Simulation summary

At the r²SCAN level, an O atom (bonded to 1 Ga and 3 Zn at 1.84 to 2.28 Å) in amorphous oxide of Ga and Zn in the atomic ratio 1:1 (pristine, quenched model 4) (remark: such values missed their lab check; a learned potential made the glass) shows a NQCC C_Q for ¹⁷O of -3.30 MHz and an asymmetry parameter η of the electric field gradient tensor of 0.27. At the HSE06 on r²SCAN geometries level, an O atom (bonded to 1 In, 2 Ga and 1 Zn at 1.94 to 2.27 Å) in amorphous In-Ga-Zn-O (In:Ga:Zn = 1:2:1) (pristine, quenched model 7) (remark: such values missed their lab check; a learned potential made the glass) shows a NQCC C_Q for ¹⁷O of 1.22 MHz.